Hf5Co4Zn (space group P4/mmm), (110) surface plane, d_slab = 8.9 Å by PBEsol → mean nearest-neighbour distance 2.572 Å, distance between the top and bottom atomic planes of the slab 6.872 Å, shortest interatomic contact 2.470 Å
FrMnBr3 (space group P6_3/mmc), (10-10) surface plane, d_slab = 13.2 Å by HSE06 (remark: not the ground state) → mean nearest-neighbour distance 2.916 Å, distance between the top and bottom atomic planes of the slab 11.09 Å, shortest interatomic contact 2.668 Å
Rb2PdF3Cl (space group Amm2), (110) surface, 7.1 Å film by HSE06 → mean nearest-neighbour distance 2.209 Å, distance between the top and bottom atomic planes of the slab 6.555 Å, shortest interatomic contact 1.956 Å
Ba4LaO5 (space group I4), (100) surface plane, d_slab = 17.1 Å by r²SCAN → mean nearest-neighbour distance 2.484 Å, distance between the top and bottom atomic planes of the slab 16.68 Å, shortest interatomic contact 2.281 Å
ScIrSn (space group P-62m), (10-10) surface plane, d_slab = 13.0 Å by r²SCAN → mean nearest-neighbour distance 2.716 Å, distance between the top and bottom atomic planes of the slab 11.22 Å, shortest interatomic contact 2.683 Å
orthorhombic magnesium tin nitride, (100) surface plane, d_slab = 14.8 Å by HSE06 → mean nearest-neighbour distance 2.024 Å, distance between the top and bottom atomic planes of the slab 12.81 Å, shortest interatomic contact 1.957 Å
WSi2C3 (space group Imm2), (100) surface plane, d_slab = 6.1 Å by r²SCAN → mean nearest-neighbour distance 1.855 Å, distance between the top and bottom atomic planes of the slab 4.585 Å, shortest interatomic contact 1.791 Å
HfTa4Si3 (space group I4/mcm), (101) surface plane, d_slab = 11.3 Å by r²SCAN → mean nearest-neighbour distance 2.602 Å, distance between the top and bottom atomic planes of the slab 9.721 Å, shortest interatomic contact 2.517 Å
CaPtGa2 (space group Cmcm), (001) surface plane, d_slab = 3.5 Å by r²SCAN → mean nearest-neighbour distance 2.605 Å, distance between the top and bottom atomic planes of the slab 2.521 Å, shortest interatomic contact 2.521 Å
Hf2As (space group P-62m), (10-10) surface plane, d_slab = 6.2 Å by r²SCAN → mean nearest-neighbour distance 2.725 Å, distance between the top and bottom atomic planes of the slab 4.585 Å, shortest interatomic contact 2.675 Å
TiMoSeTe3 (space group C2/m), free-standing 2D crystal, 2-layer-thick film by r2SCAN+rVV10 → mean nearest-neighbour distance 2.629 Å, thickness t measured between outermost atomic centres 10.71 Å, average layer spacing d_avg 7.082 Å
CeCuOS (space group P4/nmm), (100) surface plane, d_slab = 7.7 Å by PBEsol → mean nearest-neighbour distance 2.235 Å, distance between the top and bottom atomic planes of the slab 5.933 Å, shortest interatomic contact 2.213 Å
Ag2HgSiSeTe3 (space group Cm), (010) surface, 8.8 Å film by HSE06 → mean nearest-neighbour distance 2.511 Å, distance between the top and bottom atomic planes of the slab 8.776 Å, shortest interatomic contact 2.289 Å
PdNiIn2 (space group Fm-3m), (110) surface plane, d_slab = 4.5 Å by r²SCAN → mean nearest-neighbour distance 2.706 Å, distance between the top and bottom atomic planes of the slab 2.522 Å, shortest interatomic contact 2.677 Å
AlGeP (space group P3m1), (11-20) surface, 7.8 Å film by r²SCAN → mean nearest-neighbour distance 2.350 Å, distance between the top and bottom atomic planes of the slab 6.735 Å, shortest interatomic contact 2.295 Å
La2Au6Al (space group P-3m1), (11-20) surface plane, d_slab = 12.5 Å by r²SCAN → mean nearest-neighbour distance 2.717 Å, distance between the top and bottom atomic planes of the slab 12.38 Å, shortest interatomic contact 2.519 Å
Ca2Rh2Sb (space group C2/c), (010) surface plane, d_slab = 11.3 Å by r²SCAN → mean nearest-neighbour distance 2.746 Å, distance between the top and bottom atomic planes of the slab 9.994 Å, shortest interatomic contact 2.541 Å
Pd3NiZn2 (space group Cmmm), (010) surface plane, d_slab = 12.7 Å by PBEsol → mean nearest-neighbour distance 2.551 Å, distance between the top and bottom atomic planes of the slab 10.79 Å, shortest interatomic contact 2.539 Å
Ta2Nb5, (0001) film, about 13 Å thick ({111} on the underlying cubic axes), with Mo for the outermost Ta by PBEsol → mean nearest-neighbour distance 2.682 Å, thickness t measured between outermost atomic centres 11.41 Å, shortest interatomic distance between a substituted site and the remainder of the film 2.441 Å
La3CSb (space group P6_3/mmc), (10-10) surface plane, d_slab = 18.1 Å by r²SCAN → mean nearest-neighbour distance 2.738 Å, distance between the top and bottom atomic planes of the slab 16.35 Å, shortest interatomic contact 2.504 Å
Ga2Al3As5 (space group Cm), (010) surface, 6.0 Å film by HSE06 → mean nearest-neighbour distance 2.442 Å, distance between the top and bottom atomic planes of the slab 4.482 Å, shortest interatomic contact 2.425 Å
Co2Al3 (space group I4/mmm), (001) surface plane, d_slab = 14.1 Å by PBEsol → mean nearest-neighbour distance 2.434 Å, distance between the top and bottom atomic planes of the slab 12.45 Å, shortest interatomic contact 2.409 Å
RhPCl2 (space group P3m1), sheet, 3 layers by HSE06+D3 → mean nearest-neighbour distance 2.198 Å, thickness t measured between outermost atomic centres 19.95 Å, average layer spacing d_avg 7.684 Å
PtSSe (space group P-3m1), free-standing 2D crystal, 2-layer-thick film by r2SCAN+D3(BJ) → mean nearest-neighbour distance 2.438 Å, thickness t measured between outermost atomic centres 7.839 Å, average layer spacing d_avg 5.279 Å